Calculated properties

[r²SCAN on HSE06 geometries] theta-alumina, vacant O site neighboring Mg substituting for Al, charge 0, spin 1/2, on the O site with 3 Al at a mean 1.83 Å and the Al site with 6 O at a mean 1.93 Å, about C1 symmetry, nucleus: O with 3 Al at 1.74 to 1.89 Å, 1.74 Å from the atom with the most spin, the higher in isotropic coupling's size of 2 such (remark: this charge is never the stable one): CQ(¹⁷O) = 3.88 MHz, spin density integrated over the atom's Voronoi cell = 0.042 electrons
[r²SCAN on HSE06 geometries] monoclinic hafnium oxide, W substituting for Hf neighboring Mg substituting for Hf, charge -2, spin 1, about C1 symmetry, nucleus: O with 1 Hf at 1.99 Å, 1 W at 2.00 Å and 1 Mg at 2.03 Å, 2.0 Å from the atom with the most spin: CQ(¹⁷O) = -2.31 MHz, spin density integrated over the atom's Voronoi cell = 0.051 electrons
[r²SCAN on HSE06 geometries] monoclinic ZrO2 (P21/c), Cl on O's site next to interstitial F, charge +1, spin 1/2, on the O site with 3 Zr at a mean 2.09 Å, about C1 symmetry, nucleus: O with 3 Zr at 2.05 to 2.16 Å, 4.6 Å from the atom with the most spin (remark: this charge is never the stable one): CQ(¹⁷O) = -0.79 MHz, spin density integrated over the atom's Voronoi cell = 0.051 electrons